DFT results

Q: What does HSE06+D3 give for Li2TeCl6 (P-31m) (uniaxially strained by +4.5% along [1-100])?
A: The volume per atom is 25 Å^3/atom.

Task: estimate the rSCAN result for In3Al2N4Sb (R3m) (at 1.5 GPa).
Answer: N(E) within ~0.2 eV of EF 0.116 states/eV per atom

Q: What does HSE06 give for CaReF6 (R-3) (uniaxially strained by -0.8% along [0001]) (remark: doubtful: the cell may not be fully relaxed)?
A: The calculated energy band gap is 4.1 eV.

Task: estimate the LMBJ result for C2N4O4S3 (C2/c).
Answer: calculated smallest direct gap 2.478 eV

Q: What does DD-RSH-CAM give for high-pressure clinoenstatite (MgSiO3) (C2/c) (+2% equibiaxial strain in (100))?
A: The calculated energy band gap is 8.8 eV.
As measured, unstrained MgSiO3 (enstatite, Pbca) has a band gap of 8.8 eV (300 K, normal-incidence specular reflectance).

Task: estimate the r2SCAN result for Hf6AlGaN (P3m1).
Answer: volume per atom 18 Å^3/atom

Task: estimate the HSE06 result for InB3N4 (Amm2) (+1.5% biaxial strain in the (010) plane) (remark: doubtful: two programs disagree under PBEsol).
Answer: electron effective mass m* 0.79 m_e

Task: estimate the MS0 result for MnGeSe4 (C2/m) (remark: doubtful: it includes the strain energy of another functional's geometry).
Answer: formation energy from the elements -0.4 eV atom⁻¹